[WC] Li4SiGeO6 (Cm): computed band gap Eg = 4.1 eV
[PET-OMat-S (machine-learned potential)] GeNiSi (F-43m), (110) surface, 7.8 Å film: specific surface energy = 0.9 J/m²